Calculated properties

| Formula | Symmetry | Case | Theory | Remark | Result | observed |
|---|---|---|---|---|---|---|
| hexagonal SrHg3 | P63/mmc | - | r²SCAN | - | calculated band-gap energy 0.00 eV | - |
| V2O3 | C2/m | - | LDA | doubtful: it includes the strain energy of another functional's geometry | formation enthalpy -2.64 eV per atom | V2O3 (R-3c): formation enthalpy -290 kcal/mol, or -2.52 eV/atom (298 K) |
| InAl3PAs3 | P3m1 | neutral Al-on-In antisite, 32-atom cell, from the pure elements | PBEsol | - | energy of formation -0.76 eV | - |
| tetragonal AgCu2Al4 | I4mm | Zn_{Cu} defect (next to 8 Al and 4 Cu), 1 out of 10 | HSE06 | - | substitution energy E_sub 0.39 eV | - |
| trigonal TlHgInBr6 | P312 | - | SOGGA11 | doubtful: it relaxed to a cell whose proportions differ from the given one's by over 8% | average volume per atom 46.6 Å3/atom | - |
| monoclinic CsRbPuO2Br4 | Cm | - | r²SCAN | doubtful: it includes the strain energy of another functional's geometry | formation enthalpy -2.17 eV per atom | - |
| orthorhombic CaV2O5 | Pmmn | Ta_{V} defect, 1 out of 8 | r²SCAN | - | substitution energy E_sub -0.12 eV | - |
| orthorhombic Sr3MnN3 | Cmcm | Pt_{Mn} defect, 1 out of 4 | rMS-RPBEl | doubtful: it includes the strain energy of another functional's geometry | substitution energy E_sub 2.02 eV | - |
| orthorhombic TaNb2N3 | Imm2 | vanadium substituting for Nb (site 2 of 2), 1 out of 8 | r2SCAN+D3(BJ) | - | density of states within about 0.4 eV of the Fermi energy 0.106 states/eV per atom | - |
| trigonal Ru9Ir7 | P3m1 | Au_{Ru} defect (site 8 of 9), 3.7% Au doping | HSE06 | - | density of states within about 0.4 eV of the Fermi energy 0.719 states/eV per atom | - |
| trigonal Al6P2AsSb3 | P3m1 | Sn_{Sb} defect (site 1 of 3), 1 out of 12 | r²SCAN | - | cell parameter a 4.119 Å; cell parameter along the c axis 20.57 Å; ⟨d⟩ from the doped site to its 4 NNs 2.616 Å; per-atom volume change ΔV/V0 -0.075 % | - |
| tetragonal Cs2TeCl4I2 | I4/mmm | I_{Te} (q = 0) defect, 36 atoms per supercell | r²SCAN | - | calculated max. energy gap near EF 0.454 eV; calculated ε(lowest unoccupied) − ε(highest occupied) 0.454 eV | - |
| orthorhombic Ta3GeN | Cmcm | As_{Ge} defect, 1 out of 6 | TM | doubtful: it includes the strain energy of another functional's geometry | substitution energy E_sub 0.20 eV | - |
| Ag2ZnF5 | Cc | In substituting for Zn, 1 in 4 | PBEsol | - | substitution energy E_sub -2.01 eV | - |
| tetragonal Ag2HgSnTe4 | I-42m | Li_{Hg} defect, 1 out of 4 | r2SCAN+D3(BJ)-ATM | doubtful | substitution energy E_sub -1.27 eV | - |
| orthorhombic W6Mo | Fmmm | (100) surface plane, thickness t = 7.9 Å | r2SCAN+SOC | - | density of states within about 0.2 eV of the Fermi energy 0.778 states/eV per atom | - |
| cubic Ta6FeIr | Pm-3 | - | HSE06 | - | formation enthalpy -0.15 eV per atom | - |
| tetragonal MgNiSi | P4/nmm | (100) surface plane, thickness t = 5.8 Å | LDA | doubtful: it includes the strain energy of another functional's geometry | surface energy σ 1.46 J/m2 | - |
| orthorhombic Mn2Fe4GeGa | Amm2 | - | HSE06 | - | calculated band-gap energy 0.00 eV | - |
| cubic BaIrP | P213 | B_{P} defect, 1 out of 8 | HSE06 | - | density of states within about 0.4 eV of the Fermi energy 0.365 states/eV per atom | - |
| Sn6Ge9Si | Cm | neutral Sn interstitial, 32-atom cell, from the pure elements | rMS-RPBEl | doubtful: it includes the strain energy of another functional's geometry | energy of formation 1.75 eV | - |
| Ag2Cd2Ga2TeSe5 | P1 | - | HSE06 | - | energy of mixing ΔE_mix (reference states: AgCdGaTe3 and AgCdGaSe3, both in space group Cc) -2.131 meV/atom | - |
| tetragonal CdIn2GeAs4 | I-42m | Pb_{Ge} defect, 1 out of 4 | r²SCAN | - | cell parameter a 6.089 Å; cell parameter along the c axis 11.86 Å; ⟨d⟩ from the doped site to its 4 NNs 2.685 Å; per-atom volume change ΔV/V0 2.247 % | - |
| hexagonal TaVSi | P-62m | neutral vanadium antisite on the Si site (6-fold site), 27 atoms per supercell | r²SCAN | - | density of states within about 0.4 eV of the Fermi energy 0.521 states/eV per atom; spin polarisation in the vicinity of the Fermi level -4.89 %; total spin magnetic moment of the cell 8.339 Bohr magnetons; maximum local spin moment 1.138 Bohr magnetons | - |
| rhombohedral BaFe2B2O7 | R32 | - | PBEsol | not the ground state; doubtful | calculated max. energy gap near EF 0.814 eV; calculated ε(lowest unoccupied) − ε(highest occupied) 0.814 eV | - |
| tetragonal CaV2Ga4 | I4/mmm | - | PET-OMAD-S (machine-learned potential) | - | VRH shear modulus G 68.41 GPa; isotropic Young's modulus in the Voigt–Reuss–Hill (VRH) scheme 168.7 GPa; C11 187.7 GPa; C12 68.75 GPa; C13 64.32 GPa; C33 178.1 GPa | - |
| cubic Cu3Sn | Pm-3m | (111) surface plane, thickness t = 6.6 Å | PBEsol | - | surface energy σ 0.91 J/m2 | - |
| Ni5GeAs2 | - | (001) film, thickness t ≈ 11 Å (ordered-cell indices), Bi substitution at the outermost As sites | PBEsol | - | density of states within about 0.2 eV of the Fermi energy 0.591 states/eV per atom | - |
| H-type La2Si2O7 | P-1 | Y substituting for La (site 1 of 4), 1 in 8 | r²SCAN | - | substitution energy E_sub 0.41 eV | - |
| NiAg8 | I4/mmm | - | EAM (force field) | - | average volume per atom 16.6 Å3/atom | - |
| orthorhombic CaMg4Rh | Pmma | O_{i} (q = 0) defect, 48 atoms per supercell, pure elements as reference | rMS-RPBEl | doubtful: it includes the strain energy of another functional's geometry | energy of formation -4.14 eV | - |
| trigonal BaGaSnH | P3m1 | (11-20) surface plane, thickness t = 11.3 Å | MS-B86bl | - | electron affinity 3.08 eV | - |